Computed values

At the vdW-DF-cx level, K₄ZnSb₂ [R3̄m] shows a bulk modulus B of 15 GPa.

At the PET-MAD-S 1.6+D3(BJ) (machine-learned potential) level, Ca₄ZnHg₃As₄ [P1] shows a bulk modulus B of 50 GPa.

According to PBEsol, Hf₃SnS₈ [P2] has a bulk modulus B of 78 GPa.

At the PET-OMAD-S+D3(BJ) (machine-learned potential) level, MgGa2Se4 [P-42m] shows a bulk modulus B of 45 GPa.

According to PBEsol, InAlAsBi [P4̄m2] has a bulk modulus B of 49 GPa.

According to PET-OMAD-S (machine-learned potential), BeSiSb₂ [I4̄2d] has a bulk modulus B of 59 GPa.

According to PET-OMat-S (machine-learned potential), VRuCuAu [Pmmm] has a bulk modulus B of 189 GPa.

At the HSE06 level, ScAgCuCd [F4̄3m] shows a bulk modulus B of 87 GPa.